Computed values

Crystal, Space group, System, Theory, Remark, Result
Sn3S4Se2, R3, "sheet, 2 layers", r2SCAN+D3(BJ), -, calculated minimum direct band gap 1.606 eV
GaAl7P4As4, P1, "neutral P vacancy (site 4 of 4), 32-atom cell, from the pure elements", LDA, doubtful: it includes the strain energy of another functional's geometry, E_f 3.76 eV
orthorhombic Zr2TiCo3Cu6, Fmmm, -, PBEsol, -, density of electronic states g(E) within roughly 0.4 eV on either side of the Fermi level 0.389 states/eV per atom; Hill shear modulus 57.45 GPa; isotropic Young's modulus in the Voigt–Reuss–Hill (VRH) scheme 155.2 GPa; highest zone-center phonon frequency of the computed cell 262.0 cm-1; excess enthalpy over a mechanical mixture of I4/mmm ZrCoCu2 and I4/mmm TiCoCu2 8.831 meV per atom; isotropic Poisson ratio (VRH) 0.351
trigonal La3GeS2 (11-20) surface, P-3m1, t_film = 10.6 Å, LDA, -, density of electronic states g(E) within roughly 0.2 eV on either side of the Fermi level 0.432 states/eV per atom
trigonal WMo2Se2Te4, P3m1, "P-on-Te substitution (P_Te) (site 2 of 4), 1 out of 28", HISS, -, calculated electronic gap between occupied and empty levels 0.576 eV; M_tot per cell 1 Bohr magnetons; highest spin moment of any atom 0.636 Bohr magnetons
hexagonal TaNi7, P-6m2, "Pd-on-Ni substitution (Pd_Ni) (site 1 of 3), 1 out of 21", LDA, doubtful: it includes the strain energy of another functional's geometry, ΔE_sub 0.03 eV
trigonal Ni2PtI9, P3, -, PBEsol, -, volume per atom 30.6 Å3/atom
CeCuOS, P4/nmm, -, optB86b-vdW, -, magnetic moment per atom 0.24 μB/atom